First-principles data

According to ωB97X-D3(BJ), the silylation channel of the gas-phase Nb(CH3O)5 + SiH4 reaction leading to Nb(CH3O)4(SiH3) + CH3OH has an activation entropy at 298 K and 1 bar relative to the separated reactants on the singlet surface of -149.5 J/(mol K) and a vibrational zero-point component of Δ‡H on the singlet PES referenced to the separated reactants of 0.3 kJ/mol.
At the ωB97X-D3(BJ) level, the gas-phase ligand exchange Pt(acac)2 + AlCl3 → Pt(acac)Cl + Al(acac)Cl2 (acac: acetylacetonate) shows an activation entropy at 298 K and 1 bar relative to the separated reactants on the singlet surface of -178.2 J/(mol K) and a vibrational zero-point component of Δ‡H on the singlet PES referenced to the separated reactants of 1.4 kJ/mol.
According to ωB97X-D3(BJ), the gas-phase reaction Al(CH3)3 + SiF(OH)(OSiH3)2 → Al(OSiF(OSiH3)2)(CH3)2 + CH4 (second reactant: a molecular model of a silanol beside a fluoride; surface modeled: silica) has an activation entropy at 298 K and 1 bar relative to the separated reactants on the singlet surface of -206.8 J/(mol K) and a vibrational zero-point component of Δ‡H on the singlet PES referenced to the separated reactants of 0.1 kJ/mol.
At the ωB97X-D3(BJ) level, the abstraction reaction Ni(dmap)2(g) + H(g) → Ni(CH3N(CH3)CH2CH(CH2)O)(dmap)(g) + H2(g) (dmap: 1-dimethylamino-2-propoxide) (remark: spin-contaminated) shows a ΔS‡(298 K, 1 bar) relative to separated reactants on the doublet surface of -87.9 J/(mol K) and a ZPVE term in the enthalpy barrier for the doublet channel with respect to infinitely separated reactants of -6.3 kJ/mol.